Simulation summary

rutile titanium(IV) oxide (space group P4₂/mnm, #136), Re incorporated on the Ti sublattice (Re_Ti), total magnetic moment 3 μB for q = 0 and 4 μB for q = -1 by HSE06 + one-dimensional multiphonon theory (remark: the spin is unsure; depends on the cell's size; from an extrapolated curve; such values missed their lab check badly, and real capture can be far faster) -> direct multiphonon capture cross-section at 300 K (electron capture at charge 0) 2.5e-16 cm², direct multiphonon capture cross-section at 150 K (electron capture at charge 0) 2.2e-16 cm², direct multiphonon capture cross-section at 450 K (electron capture at charge 0) 2.9e-16 cm², direct multiphonon capture coefficient at 300 K (electron capture at charge 0) 3.1e-09 cm³/s, activation energy of the capture cross-section near 300 K (electron capture at charge 0) 0.01 eV
InGaZnO4 (space group P2/m), interstitial F next to interstitial F, with its cations ordered, net spin 1 μB at charge -1 and 0 μB at charge -2, in a metastable form at charge -2 by HSE06 + one-dimensional multiphonon theory (remark: one charge is never the lowest (negative U); other routes probably dominate; such values missed their lab check badly, and real capture can be far faster) -> direct multiphonon capture cross-section at 300 K (electron capture at charge -1) 5.2e-18 cm², direct multiphonon capture cross-section at 150 K (electron capture at charge -1) 2.6e-18 cm², direct multiphonon capture cross-section at 450 K (electron capture at charge -1) 6.3e-18 cm², direct multiphonon capture coefficient at 300 K (electron capture at charge -1) 1.2e-10 cm³/s, activation energy of the capture cross-section near 300 K (electron capture at charge -1) 0.02 eV, direct multiphonon capture cross-section at 300 K (hole capture at charge -2) 5.1e-16 cm²
zinc-blende GaAs (space group F-43m), O on As's site next to a vacancy of As, net spin 1 μB at charge -1 and 0 μB at charge -2, in a metastable form at charge -1 by DD-r2SCAN + one-dimensional multiphonon theory with HSE06 coupling (remark: one charge is never the lowest (negative U); the same atoms are lower as another defect; one vibration describes it poorly; such values missed their lab check badly, and real capture can be far faster) -> direct multiphonon capture cross-section at 300 K (electron capture at charge -1) 7.6e-17 cm²
aluminium nitride, Al-on-N antisite (Al_N), total magnetic moment 2 μB for q = 0 and 1 μB for q = -1 by DD-r2SCAN + one-dimensional multiphonon theory with HSE06 coupling (remark: from an extrapolated curve; depends on where the coupling is taken; such values missed their lab check badly, and real capture can be far faster) -> direct multiphonon capture cross-section at 300 K (electron capture at charge 0) 1e-21 cm²
4H-carborundum (space group P6₃mc, #186), Mg-F pair (Mg_Si–Fᵢ), at a cubic (k) Si lattice site, total spin moment 1 μB in the 0 charge state and 0 μB in the -1 charge state by r2SCAN + one-dimensional multiphonon theory with HSE06 coupling (remark: one vibration describes it poorly; other routes probably dominate; such values missed their lab check badly, and real capture can be far faster) -> direct multiphonon capture cross-section at 300 K (electron capture at charge 0) 1.2e-24 cm²
monoclinic hafnium(IV) oxide, N-N pair (N_O–N_O), O sites with 4 Hf ligands, mean bond length 2.20 Å, and 4 Hf ligands, mean bond length 2.20 Å, net spin moment 0 μB when the charge is 0 and 1 μB when it is -1, metastable geometry at charge 0 by HISS + one-dimensional multiphonon theory with HSE06 coupling (remark: one charge is never the lowest (negative U); a lower electronic state was found; the carrier changes its orbital on the way; from an extrapolated curve; other routes probably dominate; such values missed their lab check badly, and real capture can be far faster) -> direct multiphonon capture cross-section at 300 K (electron capture at charge 0) 3.1e-19 cm²
cubic boron nitride, interstitial B (Bᵢ), total magnetic moment 0 μB for q = +3 and 1 μB for q = +2 by DD-r2SCAN + one-dimensional multiphonon theory with HSE06 coupling (remark: one charge is never the lowest (negative U); one vibration describes it poorly; from an extrapolated curve; near or past the s-wave limit, so it only shows fast capture; such values missed their lab check badly, and real capture can be far faster) -> direct multiphonon capture cross-section at 300 K (electron capture at charge +3) 2.8e-13 cm²
β-trisilicon tetranitride, P-P pair (P_Si–P_Si), total magnetic moment 1 μB for q = +1 and 0 μB for q = 0, metastable configuration at q = +1 by r2SCAN + one-dimensional multiphonon theory with HSE06 coupling (remark: it has rearranged away from the named sites; one charge is never the lowest (negative U); such values missed their lab check badly, and real capture can be far faster) -> direct multiphonon capture cross-section at 300 K (hole capture at charge 0) 6.3e-16 cm²
beta-Ga2O3 (space group C2/m), Zr on Ga's site next to a vacancy of Ga, on the Ga site with 4 O neighbours at a mean 1.84 Å and the Ga site with 6 O neighbours at a mean 2.00 Å, net spin 1 μB at charge -1 and 0 μB at charge -2, in a metastable form at charge -1 and -2 by r2SCAN + one-dimensional multiphonon theory with HSE06 coupling (remark: one charge is never the lowest (negative U); the host also self-traps holes; other routes probably dominate; near or past the s-wave limit, so it only shows fast capture; such values missed their lab check badly, and real capture can be far faster) -> direct multiphonon capture cross-section at 300 K (hole capture at charge -2) 1.7e-14 cm²
tetragonal strontium titanium trioxide, missing Sr atom (V_Sr), total magnetic moment 1 μB for q = -1 and 0 μB for q = -2 by DD-r2SCAN + one-dimensional multiphonon theory with HSE06 coupling (remark: one charge is never the lowest (negative U); depends on the cell's size; may include a distortion of the host itself; from an extrapolated curve; other routes probably dominate; such values missed their lab check badly, and real capture can be far faster) -> direct multiphonon capture cross-section at 300 K (hole capture at charge -2) 4.4e-16 cm²
indium monophosphide, Pd incorporated on the In sublattice (Pd_In), total magnetic moment 2 μB for q = -1 and 1 μB for q = -2 by DD-r2SCAN + one-dimensional multiphonon theory with HSE06 coupling (remark: the spin is unsure; from an extrapolated curve; other routes probably dominate; such values missed their lab check badly, and real capture can be far faster) -> direct multiphonon capture cross-section at 300 K (electron capture at charge -1) 5.2e-20 cm²
zircon-type hafnium(IV) silicate, N incorporated on the O sublattice (N_O), total magnetic moment 1 μB for q = +2 and 0 μB for q = +1, metastable configuration at q = +1 by HISS + one-dimensional multiphonon theory with HSE06 coupling (remark: one charge is never the lowest (negative U); the same atoms are lower as another defect; such values missed their lab check badly, and real capture can be far faster) -> direct multiphonon capture cross-section at 300 K (hole capture at charge +1) 1.5e-19 cm²